1. hafnon (HfSiO4), F(O)–Y(Hf), charge 0, Cs symmetry, local vibrational mode: the only one, mainly a stretch of Si-F, in a phonon gap: DFT (r2SCAN) (remark: its lab check passed, but had no case like this) change in harmonic wavenumber when one silicon-28 atom 1.65 Å from the defect's fluorine is replaced by silicon-30 -8.5 cm⁻¹
2. hexagonal GaN, Mn(Ga)–Be(i), charge +1, Cs symmetry, local vibrational mode: the 5th highest of 7, in a phonon gap: DFT (r2SCAN) (remark: its lab check passed, but had no case like this) change in harmonic vibrational frequency upon ¹⁵N labeling of one ¹⁴N located 1.73 Å from the Be of the defect -2.9 cm⁻¹